DFT (r2SCAN) run on LiMgHf₂Ir₂AlSn(112̄0) [R3m, rhombohedral] finished: WF = 3.17 eV